Computed values

[r²SCAN] SrCaSn, thin (110)-oriented layer, about 11 Å thick, with Pb for the outermost Ca: IP = 3.66 eV